Relaxed structures from a DFT study of the aqueous oxidation of the Ge-Ge bond of GeH2(GeH3)-GeH3 (a cluster model of germanium) by Br2; 3 further explicit waters, one-step oxidation

They can include metastable forms and fragments. Learned potentials proposed many of the starting structures.

The reactants' complex (2 Br, 3 Ge, 14 H and 3 O atoms, singlet), relaxed in B3LYP-D4 in a continuum of water:
22
pbc="F F F"
Ge -0.232 2.507 -1.179
Ge 1.204 1.252 0.342
Ge 0.375 0.807 2.595
Br 3.256 -3.24 -2.75
Br 2.18 -1.461 -1.364
O -1.437 -0.76 -2.873
O -1.919 -0.856 -0.153
O -0.371 -2.661 1.271
H -1.702 2.195 -0.853
H 0.038 4.011 -0.984
H 0.078 2.106 -2.633
H 2.679 1.703 0.308
H 1.251 -0.244 -0.316
H 1.047 -0.46 3.155
H 0.712 2.016 3.488
H -1.149 0.608 2.535
H -0.802 -0.046 -3.029
H -1.56 -0.773 -1.894
H -1.805 0.014 0.259
H -1.343 -1.462 0.369
H -0.893 -3.018 2.006
H 0.391 -2.24 1.7

The products' complex (2 Br, 3 Ge, 14 H and 3 O atoms, singlet), relaxed in B3LYP-D4 in a continuum of water:
22
pbc="F F F"
Ge -1.612 -1.853 -1.706
Ge -1.956 -1.739 0.703
Ge 2.2 -1.077 -0.332
Br 0.555 4.426 0.696
Br -2.67 0.49 1.215
O 0.914 0.165 0.26
O 1.338 1.668 2.272
O -0.04 1.918 -1.324
H -0.518 -0.869 -2.142
H -1.206 -3.291 -2.075
H -2.943 -1.495 -2.391
H -0.723 -1.95 1.594
H -3.133 -2.598 1.203
H 1.427 -2.394 -0.373
H 2.622 -0.545 -1.7
H 3.267 -0.995 0.758
H 1.11 0.712 1.111
H 0.511 0.819 -0.427
H 0.696 1.507 2.983
H 1.093 2.552 1.897
H -0.998 1.809 -1.439
H 0.066 2.741 -0.781

A reactant or product on its own (1 Br, 1 Ge and 3 H atoms, singlet), relaxed in B3LYP-D4 in a continuum of water:
5
pbc="F F F"
Ge -0.199 -0.012 0.131
Br 1.789 0.114 -1.175
H -1.224 -0.701 -0.774
H -0.552 1.441 0.459
H 0.186 -0.841 1.359

A reactant or product on its own (1 Br, 2 Ge and 5 H atoms, singlet), relaxed in B3LYP-D4 in a continuum of water:
8
pbc="F F F"
Ge -0.464 0.49 -1.1
Ge 0.353 -0.187 1.092
Br 1.101 -2.454 0.854
H 0.698 0.406 -2.104
H -1.594 -0.464 -1.521
H -0.992 1.934 -1.019
H 1.605 0.552 1.595
H -0.708 -0.277 2.202
